DFT results

Crystal  Case  Functional  Remark  Dissociation energy (T = 0 K) [eV]
gas-phase dissociation TiCl2(NEtMe)⁻ → TiCl2 + NEtMe⁻  -  ωB97M-V//ωB97X-D3(BJ)  not checked against measurements  4.06
gas-phase dissociation CuH(hfac)⁻ → Cu(hfac)⁻ + H  hfac: hexafluoroacetylacetonato  ωB97M-V//ωB97X-D3(BJ)  not checked against measurements; the double hybrid and the other functionals disagree  3.14
gas-phase dissociation TeEtCl⁺ → TeCl + C2H5⁺  -  ωB97M-V//ωB97X-D3(BJ)  not checked against measurements  1.94
the gas-phase dissociation TaCl4(OtBu)⁻ → TaCl3(OtBu)⁻ + Cl  -  ωB97M-V//ωB97X-D3(BJ)  not checked against measurements; far from the other functionals; spin-contaminated  4.46